DFT results

compound; system; method; remark; result
one Mg atom on free-standing pristine monolayer InSe; at its deepest site; r2SCAN+rVV10; a lower state that displaces an atom of the sheet isn't counted; absolute out-of-plane displacement from the sheet mid-plane 3.75 Å
one F atom on free-standing monolayer 1H-WSe₂ with a double Se vacancy spanning both faces at minimum separation; TS geometry for crossing the membrane; r2SCAN+rVV10; bonds of the sheet break open; "distance from the centre plane of the sheet 0.32 Å; Bader charge on F -0.76 e; site-projected magnetic moment of F inside its PAW sphere 0.01 Bohr magnetons; nearest-neighbor distance from guest F to sheet W 2.01 Å; maximal single-atom displacement in the host sheet 0.79 Å; deformation energy E_def of the sheet 3.30 eV"
single Sr atom on freestanding 1T-HfSe₂ monolayer with two Se vacancies at nearest sites on opposite faces; at the relaxed adatom position; r2SCAN+rVV10; this method missed its lab check; absolute out-of-plane displacement from the sheet mid-plane 2.86 Å
one Ta atom on free-standing pristine monolayer 1H-WSe2, at 6% biaxial tension; at the transition state for passing through; r2SCAN+rVV10; -; "absolute out-of-plane displacement from the sheet mid-plane 2.77 Å; Bader charge of Ta 0.95 e; nearest-neighbor Ta–Se distance 2.48 Å; nearest-neighbor Ta–W distance 2.76 Å; sheet deformation energy 0.59 eV"
one Ca adatom on free-standing graphene with an alternating N,O rim-substituted divacancy (4 substituted sites); at the highest point of the minimum-energy path through the sheet; r2SCAN+rVV10; -; "absolute out-of-plane displacement from the sheet mid-plane 1.18 Å; Bader charge of Ca 1.59 e; nearest-neighbor Ca–O distance 2.12 Å; nearest-neighbor Ca–N distance 2.26 Å; sheet deformation energy 2.60 eV"